Cr substituting for Ga (Cr_Ga) in wurtzite GaN (charge +1, spin 1, about C3v symmetry, nucleus: Cr with 4 N at 1.87 to 1.88 Å, part of the defect and with the most spin) was studied in PBEsol on HSE06 geometries (remark: transition-metal guests' couplings missed their lab check; the orbital term is left out, and may be large), where its ⁵³Cr isotropic HFCC a_iso equals 19.8 MHz and its anisotropic hyperfine constant b of ⁵³Cr (A∥ = a + 2b) equals -1.06 MHz.